When CuGaCl4 (P-42c, tetragonal) is calculated with the Bethe-Salpeter equation (on r2SCAN's bands), the S1 exciton binding energy (BSE) is 0.727 eV, the energy of the first bright exciton relative to the lowest singlet exciton is 0.000 meV, the total oscillator strength of the first bright excitonic transition is 0.31 per nm³, the lowest bright exciton oscillator strength for optimally polarised light is 0.9 per nm³ and the exciton singlet–triplet splitting is 96.5 meV.
When Li2CuAs (F-43m) is calculated with DFT (r2SCAN), the high-frequency dielectric constant ε∞ (r2SCAN) is 13.06.
We ran r2SCAN's bands with HSE06's correction to the gap (with spin-orbit coupling) on RbAuTe (Cmcm, orthorhombic) (temperature: 600, doping: 20) and found that its calculated bandgap including spin-orbit coupling (negative if the bands overlap) is 1.46 eV.
When SeIBr (Cm, monoclinic) (gap: HSE06, wavelength: 589, thickness: 500) is calculated with r2SCAN with independent particles and HSE06's gap, at long wavelengths, the static refractive index in the independent-particle approximation is 2.98 and the static birefringence Δn (IPA) is 1.683.
When KYPt2Sb2 (P63/mmc, hexagonal) is calculated with DFT (PBEsol), the mass density is 8.31 g/cm3 and the DOS at EF is 0.87 per eV per atom.
When Ca2Si (Fm-3m) is calculated with hybrid DFT (HSE06) (remark: without LO-TO splitting), the maximum zone-center phonon frequency (no LO-TO splitting) is 225 cm-1.
We ran r2SCAN+rVV10 fit to orders on MnNbO4 (I41md, tetragonal) (transition: Curie) and found that its θCW (fit to energies of magnetic configurations) is 160 K, its magnon bandwidth from energy mapping is 45 meV and its spin stiffness D (fit to magnetic orderings) is 20 meV Å². Measurements on MnNbO4 (rutile, P42/mnm) find a Curie-Weiss temperature of -60 K (fit 78 to 295 K, magnetic susceptibility).
We ran DFT (r2SCAN) on Mn3Pt (I4/mmm, tetragonal) and found that its formation energy is -0.5 eV atom⁻¹.
When SrGeSeS (P21/c, monoclinic) is calculated with r2SCAN+rVV10, the cell volume per atom is 26 Å³/atom.
When hexagonal BaBr2 (P-62m) is calculated with hybrid DFT (HSE06), the calculated Eg is 4.9 eV.
We ran r2SCAN+rVV10 on thallium metaniobate (R3m, rhombohedral) and found that its formation energy is -2.3 eV atom⁻¹.
We ran DFT-LDA on YMgGa (P4/nmm, tetragonal) and found that its total magnetic moment per atom is 0.0 Bohr magnetons per atom.
We ran the Bethe-Salpeter equation (on r2SCAN's bands) on YSbBr6 (C2) and found that its S1 exciton binding energy (BSE) is 0.658 eV, its energy of the first bright exciton relative to the lowest singlet exciton is 0.000 meV, its total oscillator strength of the first bright excitonic transition is 2.29 per nm³, its lowest bright exciton oscillator strength for optimally polarised light is 6.9 per nm³ and its exciton singlet–triplet splitting is 838.7 meV.
When Sb2O2(SO4) (P21212, orthorhombic) is calculated with r2SCAN+D4, the mass density is 4.53 g/cm3 and the energy above the convex hull of competing phases is -2 meV per atom. Experimentally, Sb2O2(SO4) (phase not stated) has a density of 4.89 g/cm³ (listed as specific gravity).
We ran DFT (r2SCAN) on MoTeSe (Pnma, orthorhombic) and found that its high-frequency dielectric constant ε∞ is 13.10, its lowest optical phonon frequency at Γ is 15 cm-1 and its max. Gamma-point phonon frequency (incl. LO/TO splitting) is 323 cm-1.
We ran r2SCAN+rVV10 on Au2Tl2Br (I4/mmm, tetragonal) and found that its flat-surface solar absorptance is 54 %, its −ε′/ε″ (633 nm) is 0.00, its 633 nm reflectivity is 30 % and its polarization-dependent reflectance difference (633 nm) is 19 points.
When gallium germanium telluride (R-3m, rhombohedral) is calculated with rev-vdW-DF2, the cell volume per atom is 28 Å³/atom.
We ran r2SCAN+U on cupric chromite (I41/amd, tetragonal) and found that its mass density is 5.40 g/cm3 and its energy above the convex hull of competing phases is 15 meV per atom. Measurements on it find a density of 5.4 g/cm³ (tetragonal, 298 K).
When ZrHCl (R-3m, rhombohedral) is calculated with r2SCAN+rVV10, the calculated Eg is 0.0 eV.
When Al2SnTe4 (R-3m, rhombohedral) is calculated with DFT (PBEsol), the formation energy is -0.3 eV atom⁻¹.
When kesterite-type copper zinc silicon selenide (carriers: holes) is calculated with a calculation of masses (PBEsol's bands fitted to HSE06's, with spin-orbit coupling), the assured hole Fermi surface complexity factor (HSE06) is 0.8 and the minimum vertical separation between the two highest valence bands near the VBM (HSE06) is 0.01 eV.
When AcGe3 (P63/mmc, hexagonal) is calculated with DFT (r2SCAN), the cell volume per atom is 24 Å³/atom.
We ran r2SCAN+rVV10 on ZrBrCl (R3m, rhombohedral) and found that its mass density is 4.95 g/cm3, its energy above the convex hull of competing phases is 10 meV per atom and its cohesive energy Ec is 4.69 eV atom⁻¹.
We ran hybrid DFT (HSE06) on BaZnAsH (P3m1) and found that its calculated Eg is 1.8 eV.
We ran r2SCAN+rVV10 on Li2HgGeTe4 (I-42m, tetragonal) and found that its mass density is 5.98 g/cm3, its energy above the convex hull of competing phases is 107 meV per atom, its cohesive energy Ec is 2.66 eV atom⁻¹ and its DOS at EF is 0.04 per eV per atom.
We ran DFT (PBEsol) on Zr3Si2 (P4/mbm, tetragonal) and found that its total magnetic moment per atom is 0.0 Bohr magnetons per atom.
When LaLuAl2O6 (Pmn21, orthorhombic) is calculated with DFT (r2SCAN), the total magnetic moment per atom is 0.0 Bohr magnetons per atom.
We ran r2SCAN+rVV10 on ZrTiCu (I4mm) and found that its formation energy is -0.1 eV atom⁻¹.
When Mn2SnS3 (P-3m1, trigonal) is calculated with r2SCAN+rVV10, the maximum eigenvalue of the hole effective-mass tensor is 0.89 m₀, the splitting between the top two valence bands at the VBM is 1.07 eV, the minimum interband spacing to the next-higher band over near-edge electron states is 0.08 eV and the smallest separation ΔE_min to the next band for near-edge hole states is 0.94 eV.
When Na2CdSn (P63/mmc) is calculated with r2SCAN+rVV10, the hyperbolic window width ΔE is 0.00 eV, the CIELAB chroma is 6, the color coordinate L* is 78, the redness (a*) is -5, the b* component in CIE L*a*b* color space is -5 and the flat-surface solar absorptance is 52 %.
When SrSn2P2 (R-3m, rhombohedral) is calculated with DFT (r2SCAN), the cell volume per atom is 26 Å³/atom.
When ThTc2 (Fd-3m, cubic) is calculated with DFT (r2SCAN), the formation energy is -0.1 eV atom⁻¹.